DFT results

A Zn atom (bonded to 4 O; 3.53 Å from the defect) at an O vacancy (charge 0; the missing O was bonded to 1 Ga and 2 Zn; nearest metals Ga at 1.5 Å, Zn at 1.5 Å, Zn at 1.8 Å, Ga at 3.1 Å and Zn at 3.2 Å) in amorphous gallium zinc oxide with an atomic Ga:Zn ratio of 1:5 was studied in LAK on r2SCAN geometries (remark: such values missed their lab check; a learned potential made the glass), where its quadrupole coupling C_Q of ⁶⁷Zn equals -16.7 MHz. A Zn atom (bonded to 4 O; 3.87 Å from the defect) at an O vacancy (charge 0; the missing O was bonded to 2 In and 2 Zn; nearest metals Zn at 1.4 Å, In at 1.8 Å, Zn at 1.9 Å, In at 2.5 Å and In at 3.5 Å) in amorphous In-Ga-Zn-O (In:Ga:Zn = 2:1:3) was studied in DFT-r2SCAN (remark: such values missed their lab check; a learned potential made the glass), where its quadrupole coupling C_Q of ⁶⁷Zn equals 24.4 MHz and its field-gradient asymmetry η equals 0.28. Within DFT-r2SCAN, a Zn atom (with a share of the trapped electrons; neighbours O at 1.97, 2.11 and 2.30 Å; nearest metal Ga at 2.44 Å; 2.33 Å from the defect) at interstitial H (charge -1; as a hydroxyl; nearest metals Zn at 2.2 Å, Zn at 2.3 Å, Ga at 2.4 Å, Ga at 2.5 Å and Zn at 2.6 Å) in amorphous Ga-Zn oxide (Ga:Zn = 1:1) (remark: such values missed their lab check; a learned potential made the glass; metals trap two of the electrons; includes a lasting rearrangement of the glass) is found to have a quadrupole coupling C_Q of ⁶⁷Zn of -28.7 MHz and a field-gradient asymmetry η of 0.50. Within HSE06 on r2SCAN geometries, a Zn atom (bonded to 5 O; 3.00 Å from the defect) at interstitial H (charge -1; as H on metal; nearest metals Zn at 1.7 Å, Zn at 1.8 Å, Zn at 2.8 Å, Zn at 3.0 Å and In at 3.0 Å) in amorphous In-Ga-Zn-O (In:Ga:Zn = 1:1:2) (remark: such values missed their lab check; a learned potential made the glass; usually not the lowest form at this charge) is found to have a quadrupole coupling C_Q of ⁶⁷Zn of 15.4 MHz. Within LAK on r2SCAN geometries, a Zn atom (bonded to 4 O; to 5 O without the defect; 3.32 Å from the defect) at an O vacancy holding two H (charge 0; as two H on metals; the missing O was bonded to 2 In and 2 Zn; nearest metals Zn at 1.9 Å, In at 2.2 Å, In at 2.5 Å, Zn at 2.7 Å and Zn at 3.6 Å) in amorphous indium zinc oxide with an atomic In:Zn ratio of 1:5 (remark: such values missed their lab check; a learned potential made the glass) is found to have a quadrupole coupling C_Q of ⁶⁷Zn of 26.6 MHz. Within HSE06 on r2SCAN geometries, a Zn atom (bonded to 3 O; to 4 O without the defect; 1.94 Å from the defect) at an O vacancy with one H 2.0 Å away (charge -1; as H on metal; the missing O was bonded to 1 In and 3 Zn; the metals nearest to the vacant site are In at 1.6 Å, Zn at 1.9 Å, Zn at 2.1 Å, Zn at 2.6 Å and Zn at 3.3 Å) in amorphous indium zinc oxide with an atomic In:Zn ratio of 1:1 (remark: such values missed their lab check; a learned potential made the glass; it may ionize in a larger cell; metals trap two of the electrons, and in HSE06 such forms are almost never as stable as charge +1) is found to have a quadrupole coupling C_Q of ⁶⁷Zn of -31.5 MHz. A Zn atom (bonded to 5 O; 3.80 Å from the defect) at interstitial H (charge -1; as a hydroxyl; nearest metals Zn at 2.4 Å, Zn at 2.4 Å, Zn at 2.4 Å, Zn at 2.7 Å and Ga at 2.9 Å) in amorphous gallium zinc oxide with an atomic Ga:Zn ratio of 1:2 was studied in HSE06 on r2SCAN geometries (remark: such values missed their lab check; a learned potential made the glass; it may ionize in a larger cell; metals trap two of the electrons, and in HSE06 such forms are almost never as stable as charge +1; includes a lasting rearrangement of the glass), where its quadrupole coupling C_Q of ⁶⁷Zn equals 13.7 MHz. Within HSE06 on r2SCAN geometries, a Zn atom (bonded to 4 O; 3.22 Å from the defect) at an O vacancy (charge +2; the missing O was bonded to 4 In; nearest metals In at 2.3 Å, In at 2.5 Å, In at 2.6 Å, Zn at 3.2 Å and In at 3.4 Å) in amorphous In-Ga-Zn-O (In:Ga:Zn = 4:2:3) (remark: such values missed their lab check; a learned potential made the glass) is found to have a quadrupole coupling C_Q of ⁶⁷Zn of -32.6 MHz. Within HSE06 on r2SCAN geometries, a Zn atom (bonded to 5 O; 2.69 Å from the defect) at interstitial H (charge -1; as H on metal; nearest metals Zn at 1.6 Å, In at 1.9 Å, Zn at 2.7 Å, Zn at 3.0 Å and Zn at 3.1 Å) in amorphous indium zinc oxide with an atomic In:Zn ratio of 1:3 (remark: such values missed their lab check; a learned potential made the glass; usually not the lowest form at this charge) is found to have a quadrupole coupling C_Q of ⁶⁷Zn of -17.5 MHz. A Zn atom (bonded to 4 O at 1.87 to 2.13 Å) in amorphous In-Ga-Zn oxide (In:Ga:Zn = 1:3:6) (defect-free, quenched sample 7) was studied in DFT-r2SCAN (remark: such values missed their lab check; a learned potential made the glass), where its quadrupole coupling C_Q of ⁶⁷Zn equals -25.3 MHz and its field-gradient asymmetry η equals 0.84. Within DFT-r2SCAN, a Zn atom (bonded to 5 O; 3.26 Å from the defect) at an O vacancy (charge +2; the missing O was bonded to 1 In, 1 Ga and 1 Zn; nearest metals Zn at 2.5 Å, In at 2.8 Å, Ga at 2.9 Å, Ga at 3.2 Å and Zn at 3.3 Å) in amorphous In-Ga-Zn-O (In:Ga:Zn = 1:2:1) (remark: such values missed their lab check; a learned potential made the glass) is found to have a quadrupole coupling C_Q of ⁶⁷Zn of 21.7 MHz and a field-gradient asymmetry η of 0.48. A Zn atom (with a share of the trapped electrons; neighbours O at 1.90, 1.96 and 2.00 Å; nearest metal Ga at 2.53 Å; 1.83 Å from the defect) at an O vacancy with one H 2.1 Å away (charge -1; as H on metal; the missing O was bonded to 1 Ga and 3 Zn; the metals nearest to the vacant site are Ga at 1.7 Å, Zn at 1.8 Å, Zn at 2.0 Å, Zn at 2.6 Å and Zn at 2.7 Å) in InGaZnO₄ (amorphous, quench rate = 270 K/ps) was studied in HSE06 on r2SCAN geometries (remark: such values missed their lab check; a learned potential made the glass; it may ionize in a larger cell; metals trap two of the electrons, and in HSE06 such forms are almost never as stable as charge +1; includes a lasting rearrangement of the glass), where its quadrupole coupling C_Q of ⁶⁷Zn equals 21.2 MHz and its field-gradient asymmetry η equals 0.82. A Zn atom (neighbours O at 1.86, 1.87, 2.11 and 2.42 Å; nearest metal Ga at 2.81 Å; 2.44 Å from the defect) at an O vacancy (charge +2; the missing O was bonded to 2 Ga and 1 Zn; nearest metals Ga at 1.8 Å, Zn at 2.4 Å, Ga at 2.5 Å, Ga at 3.2 Å and Ga at 3.5 Å) in amorphous Ga-Zn oxide (Ga:Zn = 5:1) was studied in HSE06 on r2SCAN geometries (remark: such values missed their lab check; a learned potential made the glass), where its quadrupole coupling C_Q of ⁶⁷Zn equals -48.1 MHz and its field-gradient asymmetry η equals 0.79. A Zn atom (bonded to 4 O; to 5 O without the defect; 3.34 Å from the defect) at interstitial H (charge -1; as H on metal; nearest metals Zn at 1.7 Å, In at 2.1 Å, In at 3.0 Å, Zn at 3.3 Å and In at 3.9 Å) in amorphous indium zinc oxide with an atomic In:Zn ratio of 2:1 was studied in HSE06 on r2SCAN geometries (remark: such values missed their lab check; a learned potential made the glass; usually not the lowest form at this charge), where its quadrupole coupling C_Q of ⁶⁷Zn equals 27.7 MHz. Within HSE06 on r2SCAN geometries, a Zn atom (bonded to 4 O at 1.96 to 2.16 Å) in amorphous In-Ga-Zn-O (In:Ga:Zn = 3:1:1) (defect-free, melt-quenched sample 7) (remark: such values missed their lab check; a learned potential made the glass) is found to have a quadrupole coupling C_Q of ⁶⁷Zn of 14.8 MHz. Within LAK on r2SCAN geometries, a Zn atom (bonded to 4 O; 3.05 Å from the defect) at an O vacancy (charge +2; the missing O was bonded to 1 Ga and 2 Zn; nearest metals Zn at 2.1 Å, Zn at 2.3 Å, Ga at 2.9 Å, Zn at 3.1 Å and Zn at 3.2 Å) in amorphous In-Ga-Zn-O (In:Ga:Zn = 1:1:4) (remark: such values missed their lab check; a learned potential made the glass) is found to have a quadrupole coupling C_Q of ⁶⁷Zn of 32.9 MHz. A Zn atom (bonded to 4 O at 1.89 to 2.12 Å) in amorphous gallium zinc oxide with an atomic Ga:Zn ratio of 2:1 (defect-free, melt-quenched sample 5) was studied in HSE06 on r2SCAN geometries (remark: such values missed their lab check; a learned potential made the glass), where its quadrupole coupling C_Q of ⁶⁷Zn equals 25.2 MHz. A Zn atom (bonded to 4 O; 3.43 Å from the defect) at interstitial H (charge -1; as a hydroxyl; nearest metals Zn at 2.5 Å, In at 2.7 Å, In at 2.9 Å, In at 2.9 Å and In at 3.1 Å) in amorphous indium zinc oxide with an atomic In:Zn ratio of 5:1 was studied in LAK on r2SCAN geometries (remark: such values missed their lab check; a learned potential made the glass; it may ionize in a larger cell; metals trap two of the electrons, and in HSE06 such forms are almost never as stable as charge +1; includes a lasting rearrangement of the glass), where its quadrupole coupling C_Q of ⁶⁷Zn equals -24.5 MHz. A Zn atom (bonded to 4 O; 2.82 Å from the defect) at interstitial H (charge -1; as H on metal; nearest metals In at 1.8 Å, Zn at 1.9 Å, Ga at 2.7 Å, Zn at 2.8 Å and In at 3.6 Å) in amorphous In-Ga-Zn-O (In:Ga:Zn = 2:1:2) was studied in HSE06 on r2SCAN geometries (remark: such values missed their lab check; a learned potential made the glass; usually not the lowest form at this charge; includes a lasting rearrangement of the glass; the sign means little, as η is near 1), where its quadrupole coupling C_Q of ⁶⁷Zn equals 22.2 MHz. Within DFT-r2SCAN, a Zn atom (bonded to 4 O at 1.93 to 2.03 Å) in amorphous In-Ga-Zn-O (In:Ga:Zn = 5:1:6) (defect-free, melt-quenched sample 5) (remark: such values missed their lab check; a learned potential made the glass) is found to have a quadrupole coupling C_Q of ⁶⁷Zn of 20.3 MHz and a field-gradient asymmetry η of 0.43. Within DFT-r2SCAN, a Zn atom (bonded to 4 O; to 5 O without the defect; 3.81 Å from the defect) at an O vacancy holding one H (charge +1; as H on metal; the missing O was bonded to 3 In and 2 Zn; nearest metals Zn at 1.9 Å, In at 2.1 Å, In at 2.5 Å, In at 2.7 Å and Zn at 2.7 Å) in amorphous indium zinc oxide with an atomic In:Zn ratio of 1:2 (remark: such values missed their lab check; a learned potential made the glass) is found to have a quadrupole coupling C_Q of ⁶⁷Zn of 22.4 MHz and a field-gradient asymmetry η of 0.59. A Zn atom (bonded to 5 O; 3.29 Å from the defect) at interstitial H (charge -1; as a hydroxyl; nearest metals In at 2.5 Å, In at 2.6 Å, Zn at 2.6 Å, Zn at 2.7 Å and Zn at 2.7 Å) in amorphous In-Ga-Zn-O (In:Ga:Zn = 3:1:2) was studied in DFT-r2SCAN (remark: such values missed their lab check; a learned potential made the glass; metals trap two of the electrons, and in HSE06 such forms are almost never as stable as charge +1; includes a lasting rearrangement of the glass), where its quadrupole coupling C_Q of ⁶⁷Zn equals 24.0 MHz and its field-gradient asymmetry η equals 0.44. A Zn atom (bonded to 5 O at 1.99 to 2.19 Å) in amorphous In-Ga-Zn-O (In:Ga:Zn = 5:1:3) (defect-free, melt-quenched sample 6) was studied in HSE06 on r2SCAN geometries (remark: such values missed their lab check; a learned potential made the glass), where its quadrupole coupling C_Q of ⁶⁷Zn equals 16.9 MHz. A Zn atom (bonded to 4 O at 1.90 to 1.99 Å) in amorphous In-Ga-Zn oxide (In:Ga:Zn = 1:4:1) (defect-free, quenched sample 7) was studied in DFT-r2SCAN (remark: such values missed their lab check; a learned potential made the glass), where its quadrupole coupling C_Q of ⁶⁷Zn equals -16.5 MHz and its field-gradient asymmetry η equals 0.83.